First-principles data

r²SCAN linear response, mean field run on eta-manganese(II) nitride, transition: Néel finished: Néel temperature in the mean-field approximation (linear response) = 1480 K
DFT (PBE) run on cubic EuCrN3 (space group Pm-3m) finished: shear modulus = 81 GPa, tensile modulus = 214 GPa
DFT (PBE) run on monoclinic Cs2TiSe3 (space group C2/m) finished: formation energy from the elements = -1.30 eV per atom
r2SCAN meta-GGA run on hexagonal NiThSe (space group P6_3/mmc) finished: calculated density = 10.53 g cm⁻³, ΔE vs. competing phases = 186 meV per atom, cohesion energy = 5.45 eV per atom, N(EF) = 0.17 per eV per atom
Boltzmann equation in PET-MAD, on a structure that the potential relaxed and DFT didn't run on rhombohedral Sr3ThAs2Te2 (space group R-3m), temperature: 300 finished: coherence (tunnelling) conductivity normalised to total κL at 300 K (BTE, MLIP force constants) = 4 %, fractional four-phonon scattering rate Γ4/Γ_tot of heat-carrying phonons at 300 K from the Boltzmann transport equation (BTE) using an ML interatomic potential = 8 %, phonon mean-free-path at a normalised accumulated thermal conductivity of 0.5 at 300 K (Peierls–Boltzmann equation, ML interatomic potential) = 25.7 nm
r2SCAN meta-GGA run on orthorhombic BaCaMn2As4 (space group Pmn2_1) finished: largest atomic magnetic moment = 3.89 μ_B, magnetization = 0.00 T, energy by which FM order is favored over the best competing order = -481 meV per magnetic atom
HSE06 hybrid DFT run on Ba4Fe4O11 (space group C2/m) finished: electronic band gap at the HSE06 level = 2.14 eV
r2SCAN meta-GGA run on orthorhombic Ba2Bi2O7 (space group Imma) finished: formation energy from the elements = -1.83 eV per atom
r2SCAN meta-GGA run on orthorhombic ZnWTeO6 (space group P2_12_12) finished: average volume per atom = 13.2 Å3/atom
constrained RPA (on PBEsol's bands without spin) run on monoclinic Li2AlCrO4 (space group P2/c) finished: cRPA Hubbard U for the frontier d bands = 4.3 eV, cRPA Hund's coupling J for the frontier d bands = 0.47 eV, frontier d-band interaction-to-bandwidth ratio U/W (cRPA) = 3.72, ratio of the intersite electron-transfer energy cost to the hopping-induced orbital broadening = 3.81
r2SCAN meta-GGA run on U7Si2P (space group I4mm) finished: formation energy from the elements = -0.35 eV per atom
r2SCAN meta-GGA run on tetragonal NiPtHg4 (space group P4/mmm) finished: formation energy from the elements = -0.02 eV per atom